Simulation summary

a-InGaZnO4 model prepared by cooling at 3 K/ps, O atom (bonded to 1 In, 1 Ga and 1 Zn; to 1 In, 2 Ga and 1 Zn without the defect; 2.71 Å from the defect) at interstitial H (charge -1; as a hydroxyl; nearest metals Ga at 2.4 Å, Ga at 2.5 Å, Zn at 2.5 Å, Ga at 2.6 Å and In at 2.7 Å)
functional: HSE06 on r²SCAN geometries
remark: such values missed their lab check; a learned potential made the glass; metals trap two of the electrons, and in HSE06 such forms are almost never as stable as charge +1; includes a lasting rearrangement of the glass
nuclear quadrupole coupling constant C_Q of ¹⁷O: 4.74 MHz